Calculations on the Tl$_3$Te$_2$ (10$\bar{1}$2) surface (P$\bar{3}$m1) with DFT-r2SCAN yield a work function of 3.97 eV.